Compound, System, Method, Remark, Result
phosphosilicate glass with one P to eight Si (modelled as Si32P4O74), "one Cl2 molecule, at one cell's bottleneck, in a ring of 9 Si and 9 O atoms, centred 1.74 Å from the nearest atom of the undisturbed glass, closest contact Cl to O 2.64 Å", PBE0-D3(BJ) on r²SCAN+rVV10 geometries, not checked against measurements; the glass is a bond-switching model, "barrier to permeation (highest point of the easiest path through the glass, relative to the free gas) 1.62 eV; barrier to diffusion (highest point of the easiest path through the glass, relative to the lowest site) 1.99 eV"
fluorine substituting for oxygen in amorphous indium gallium oxide with In:Ga = 1:2, "at the oxygen site whose three bonds to gallium measured 1.87, 1.88 and 2.04 Å before defect formation", HISS, a learned potential made the glass; not checked against measurements; one site in one model, "reaction energy of filling the O vacancy (negative if favourable) (from ½F2, charge 0 when empty and +1 when filled, Fermi level at the conduction band minimum) -4.49 eV; reaction energy of filling the O vacancy (negative if favourable) (from ½F2, charge +2 when empty and +1 when filled, Fermi level at the conduction band minimum) -4.80 eV"
surface reaction BHOC(CH3)(CHC(CH3)(O))_ads → acac_ads + BH_ads on Cu(111), acac: acetylacetonate, harmonic transition-state theory on RPBE//rev-vdW-DF2, -, "log10 of the forward rate constant in s⁻¹ (200 °C) 2.3; log10 of the forward rate constant in s⁻¹ (300 °C) 4.2; log10 of the forward rate constant in s⁻¹ (400 °C) 5.5; log10 of the backward rate constant in s⁻¹ (300 °C, per site at unit coverages) 9.7"
wurtzite AlN co-doped with Ca (4.17% of cation sites) and Ge (4.17% of cation sites), "fully relaxed, single Al44Ca2Ge2N48 SQS", HSE06, not checked against measurements, lattice constant a 3.132 Å; lattice constant c 5.007 Å
uncovered (111) face of CoSi2 with a terminal silicon–cobalt–silicon trilayer, "C atom (bonded to O and 2 C) of intact adsorbed acetylacetone (enol), adsorbed at an areal density of 0.91/nm²", RPBE ΔSCF on r²SCAN+rVV10 geometries, "its lab check passed, but had no case like this", "core-level C 1s binding energy (from the Fermi level, calibrated to one measured line) 285.62 eV"
NH3* + Br* -> NH2* + HBr* step on the Si-terminated C54-TiSi2(111) slab, -, harmonic transition-state theory on r²SCAN+rVV10//rev-vdW-DF2, the same calculation in rev-vdW-DF2 missed its lab check on barriers, "log10 of the forward rate constant in s⁻¹ (200 °C, per site at unit coverages) 1.3; log10 of the forward rate constant in s⁻¹ (300 °C, per site at unit coverages) 3.3; log10 of the forward rate constant in s⁻¹ (400 °C, per site at unit coverages) 4.7; log10 of the backward rate constant in s⁻¹ (300 °C, per site at unit coverages) 9.4"
"Cu2O(100) model of the Cu native oxide, with 5.6 bridging OH sites per nm²", "reaction OH* + EtOH → OEt* + H2O (EtOH = ethanol), slab cell with a surface area of 1.43 nm²", r²SCAN+rVV10, -, Bader charge of the reacting Cu atom at the transition state 0.48 e; Bader charge of the reacting H atom at the transition state 0.64 e
diamond cubic Si, "Ni_Si, charge +1, spin 1/2, about C3v symmetry, nucleus: Si with 4 Si at 2.35 to 2.37 Å, 5.99 Å from the atom with the most spin, mean of 3 alike", PBEsol on HSE06 geometries, sensitive to the k-mesh, net spin on the atom (in its Voronoi cell) 0.012 electrons
O vacancy occupied by a single H atom in amorphous In-Ga-Zn-O (In:Ga:Zn = 3:2:1), mean over 3 sites with 2 In + 1 Ga + 1 Zn around the site, HSE06, a learned potential made the glass; not checked against measurements; in r2SCAN it would probably ionise first at some sites, "lowest single-hop barrier (charge +1, H moves among the metals) 1.15 eV"
amorphous SiO2 with 4.1 OH per 100 Å² of surface, "reaction OH* + phenol → OPh* + H2O, 10 Pa gas pressure, 1.45 nm² cell", transition-state theory on optB88-vdW//r²SCAN+rVV10, r2SCAN+rVV10 missed its lab check on sticking probabilities; one patch of a glass that a learned potential made; the slab has a lower form, log10 of the reverse rate constant in s⁻¹ (250 °C) 3.1; log10 of the reaction probability per collision (250 °C) -6.8
InGaZnO4 quenched into the amorphous state at 3 K ps⁻¹, "O atom (bonded to 1 In and 3 Zn; 2.92 Å from the defect) at an O vacancy holding one H (charge -1; as H on metal; the missing O was bonded to 3 In; nearest metals In at 1.9 Å, In at 1.9 Å, In at 2.0 Å, Zn at 2.9 Å and Ga at 3.5 Å)", HSE06 on r²SCAN geometries, "such values missed their lab check; a learned potential made the glass; metals trap two of the electrons, and in HSE06 such forms are almost never as stable as charge +1; includes a lasting rearrangement of the glass", quadrupole coupling C_Q of ¹⁷O -2.36 MHz
N_O in amorphous In-Ga-Zn-O (In:Ga:Zn = 2:3:1), "O site, d(O–Ga) = 1.94, 2.06 Å and d(O–In) = 2.23, 2.37 Å in the defect-free cell, EF = E_CBM, chemical potentials from ½N2 and ½O2", r2SCAN, "a learned potential made the glass; not checked against measurements, and a related check on crystals missed; one site in one model", formation energy (charge +1) 4.93 eV; formation energy (charge -1) 3.71 eV